DFT results

monoclinic ordered ZnTe0.5S0.5 (space group Cm, #8), F substitutional on Te (FTe), Wyck. 2a, frac. coords. 0.43 0 0.79, most defect-favoring growth limit by r2SCAN with HSE06 band edges → defect formation energy at the valence band maximum (q = +1) 0.14 eV, defect formation energy at the valence band maximum (q = 0) 2.05 eV, defect formation energy at the valence band maximum (q = -1) 2.90 eV
hexagonal delafossite YCuO2, Cl substitutional on O (ClO) by HSE06 hybrid DFT → (+/0) charge transition level above the VBM 2.63 eV, (+/0) charge transition level below the CBM 1.31 eV, (0/-) charge transition level above the VBM 2.84 eV, (0/-) charge transition level below the CBM 1.10 eV